With PBEsol ΔSCF on r2SCAN+rVV10 geometries, we obtain for an N atom (bonded to 3 Si of the surface) of reacted NF3 (split into N (on Si) and 3 × F (on Si)) on Si(100)-(2×1), with one F on each dimer atom (coverage 0.85 per nm²) (remark: other products may be lower) a N 1s core-level binding energy (CLBE, from the surface's pre-adsorption vacuum level, aligned to one measured peak) of 404.05 eV.